Simulation summary

When V3Ga2(100) surface in P4/mbm (6.5 Å film) is calculated with HISS, the average DOS within approximately ±0.2 eV of the Fermi level is 0.509 states/eV per atom. We ran PET-OMat-S (machine-learned potential) on Rh3Pt(0001) surface in P63/mmc (8.8 Å film) and found that its surface energy σ is 1.82 J/m^2. We ran DFT (LDA) on barite-type TlO4Cl(001) surface (3.7 Å film) (remark: doubtful: it includes the strain energy of another functional's geometry) and found that its surface energy σ is 0.17 J/m^2. When TiMoTaC3(010) surface in C2/m (4.6 Å film) is calculated with DFT-PBEsol, the average DOS within approximately ±0.2 eV of the Fermi level is 0.573 states/eV per atom.